Calculated properties

| crystal | space group | system | theory | remark | result |
|---|---|---|---|---|---|
| m-HfO2 | - | substitutional phosphorus on the hafnium site (P_Hf), charge 0, spin 1/2, about C1 symmetry, nucleus: O with 3 Hf at 2.09 to 2.16 Å, 2.65 Å from the atom with the most spin | PBEsol on HSE06 geometries | this charge is never the stable one | Fermi contact hyperfine coupling a_iso of ¹⁷O -12.9 MHz; anisotropic part b of the ¹⁷O hyperfine interaction (A∥ = a_iso + 2b) -6.85 MHz; ¹⁷O nuclear quadrupole coupling e²Qq/h 0.74 MHz; N↑ − N↓ in the atom's Voronoi cell 0.050 electrons |
| α-quartz SiO2 | - | silicon interstitial (Si_i), charge +1, spin 1/2, about C1 symmetry, nucleus: O with 3 Si at 1.74 to 1.85 Å, 1.85 Å from the atom with the most spin | PBEsol on HSE06 geometries | the state is in doubt | Fermi contact hyperfine coupling a_iso of ¹⁷O -33.0 MHz; anisotropic part b of the ¹⁷O hyperfine interaction (A∥ = a_iso + 2b) -3.99 MHz; ¹⁷O nuclear quadrupole coupling e²Qq/h 5.56 MHz; N↑ − N↓ in the atom's Voronoi cell 0.033 electrons |
| alpha-Al2O3 | R-3c | C on Al's site next to N on O's site, charge +1, spin 1/2, about C1 symmetry, nucleus: O with 3 Al at 1.80 to 1.93 Å, 2.49 Å from the atom with the most spin | r2SCAN on HSE06 geometries | this charge is never the stable one; in a test radical the isotropic part was over 25% off the all-electron value | Fermi contact hyperfine coupling a_iso of ¹⁷O -48.2 MHz; anisotropic part b of the ¹⁷O hyperfine interaction (A∥ = a_iso + 2b) -39.5 MHz |